First-principles data

| formula | space group | case | functional | remark | result |
|---|---|---|---|---|---|
| AlMgZr2 | P4/mmm, #123 | neutral aluminum vacancy, supercell of 36 atoms | TM | - | N(E) within ~0.4 eV of E_F 0.875 states/eV per atom |
| AsPSb4Y6 | Cmmm, #65 | - | PBEsol | - | N(E) within ~0.4 eV of E_F 0.141 states/eV per atom; Hill shear modulus 42.30 GPa; Hill-averaged Young's modulus 105.9 GPa; mixing enthalpy with respect to I4/mmm Y3PSb2 and I4/mmm Y3AsSb2 0.832 meV per atom; ν_H 0.251; longitudinal acoustic velocity (polycrystalline average) 4.670 km/s |
| Zr7Te | Fm-3m | - | PBEsol | - | N(E) within ~0.4 eV of E_F 1.154 states/eV per atom |
| Sr2In | I4/mmm | - | PBEsol | - | N(E) within ~0.4 eV of E_F 0.755 states/eV per atom |
| VCr5Pd2 | P-4m2 | - | PBEsol | - | N(E) within ~0.4 eV of E_F 1.373 states/eV per atom; Hill shear modulus 69.72 GPa; Hill-averaged Young's modulus 191.3 GPa; frequency of the highest optical mode at Γ in the computed cell 281.0 cm^-1; mixing enthalpy with respect to Pm-3n V3Pd and Pm-3n Cr3Pd -2.189 meV per atom; ν_H 0.372 |
| AlCNb2 MAX phase | - | - | AM05+SOC | - | N(E) within ~0.4 eV of E_F 0.374 states/eV per atom |
| La4MgSr | P4/mmm, #123 | - | PBEsol | - | N(E) within ~0.4 eV of E_F 1.306 states/eV per atom |
| C6Nb3V2W | Pm, #6 | - | r²SCAN+SOC | - | N(E) within ~0.4 eV of E_F 0.430 states/eV per atom |
| ordered Hf0.75Ti0.25N | C2/m, #12 | boron replacing nitrogen (site 1 of 5), substitution level 1/24 | PBEsol | - | N(E) within ~0.4 eV of E_F 0.340 states/eV per atom |
| Ba3Ag8 | Immm | Pd substituting for Ag (site 3 of 4), 6.25% Pd | BEEF-vdW | - | N(E) within ~0.4 eV of E_F 0.375 states/eV per atom |
| B2CaPt6 | P-31m, #162 | neutral carbon interstitial, supercell of 27 atoms | HSE06 | - | N(E) within ~0.4 eV of E_F 0.198 states/eV per atom |
| Ga3Mg3NiPd2 | P-62m, #189 | - | PBEsol | doubtful | N(E) within ~0.4 eV of E_F 0.396 states/eV per atom |
| LaB2C | R-3m | neutral C-on-B antisite, 48-atom cell | TM | - | N(E) within ~0.4 eV of E_F 0.294 states/eV per atom |
| MoRh2 | P21/m, #11 | - | BLYP | - | N(E) within ~0.4 eV of E_F 0.810 states/eV per atom |
| ordered SnMoS3.5Te0.5 | Cm, #8 | - | HSE06 | - | N(E) within ~0.4 eV of E_F 0.203 states/eV per atom |
| Al4CoNi3 | Pmmm, #47 | gold replacing cobalt, substitution level 1/4 | PBEsol | - | N(E) within ~0.4 eV of E_F 0.485 states/eV per atom; electron spin polarization in an energy window around E_F -2.34 %; net spin magnetisation per cell 0.831 μ_B; largest single-site spin moment (m_max) 0.298 μ_B |
| TiNbGe | P-62m | - | SOGGA | - | N(E) within ~0.4 eV of E_F 0.784 states/eV per atom |
| V5Sb4 | I4/m | Nb substituting for V (12-fold site), 1 in 15 | OFR2 | - | N(E) within ~0.4 eV of E_F 0.737 states/eV per atom |
| Hf4Se10Ta | P-3m1, #164 | neutral selenium vacancy (site 2 of 5), supercell of 45 atoms | r²SCAN+D3(BJ)-ATM | - | N(E) within ~0.4 eV of E_F 0.326 states/eV per atom |
| B6Cr5 | Cmmm, #65 | - | r2SCAN | - | N(E) within ~0.4 eV of E_F 0.597 states/eV per atom |
| ordered SbGaS0.5Te0.5Se2 | Cm, #8 | - | rev-vdW-DF2 | - | N(E) within ~0.4 eV of E_F 0.144 states/eV per atom |
| C5MoNbW3 | P3m1, #156 | neutral carbon vacancy (site 3 of 5), supercell of 40 atoms | PBEsol | - | N(E) within ~0.4 eV of E_F 0.301 states/eV per atom |
| Y3SeS2 | P-3m1 | neutral Y vacancy (next to 6 S), 24-atom cell | LDA | - | N(E) within ~0.4 eV of E_F 0.415 states/eV per atom |
| LaIrSiN | P4/nmm | C substituting for N, 1 in 8 | HSE12s+SOC | - | N(E) within ~0.4 eV of E_F 0.248 states/eV per atom |
| Ga2In5Sn4 | C2/m, #12 | neutral tin vacancy (8-fold site), supercell of 33 atoms | HISS | - | N(E) within ~0.4 eV of E_F 0.399 states/eV per atom |
| TiCuAl4 | I4/mmm | Li substituting for Cu, 1 in 4 | PBEsol | - | N(E) within ~0.4 eV of E_F 0.846 states/eV per atom |
| HfP2Sr | R3m, #160 | neutral lithium interstitial, supercell of 28 atoms | r2SCAN | - | N(E) within ~0.4 eV of E_F 0.178 states/eV per atom |
| Ir6MnW | P-6m2, #187 | - | vdW-DF2 | not the ground state | N(E) within ~0.4 eV of E_F 0.895 states/eV per atom; electron spin polarization in an energy window around E_F 34.89 %; largest single-site spin moment (m_max) 2.945 μ_B; mixing enthalpy with respect to P63/mmc WIr3 and P63/mmc MnIr3 -9.956 meV per atom |
| ZrCo3B2 | R-3m | - | LDA | - | N(E) within ~0.4 eV of E_F 0.571 states/eV per atom |
| Ge3La2Pt2 | P21/m, #11 | arsenic replacing germanium (3-fold site), substitution level 1/12 | HISS | - | N(E) within ~0.4 eV of E_F 0.291 states/eV per atom |
| ordered HfSe1.2Te0.8 | Cm, #8 | - | vdW-DF2 | - | N(E) within ~0.4 eV of E_F 0.178 states/eV per atom |
| C8Mo2Si3Ti3 | P3m1, #156 | - | rev-vdW-DF2 | - | N(E) within ~0.4 eV of E_F 0.351 states/eV per atom |